According to r2SCAN, grain-boundary Ar in bcc Mo, S3 (112)[11̄0] symmetric tilt boundary (replacing the most tightly squeezed molybdenum atom, one solute atom for every 0.73 nm²) (remark: this method missed its lab check) has a segregation energy from a substitutional site in bulk Mo (negative if bound) of -0.13 eV.